Simulation summary

Calculations on K3Na2Se4I [R-3m] with r2SCAN+rVV10 yield an atomic volume of 32.3 Å³/atom.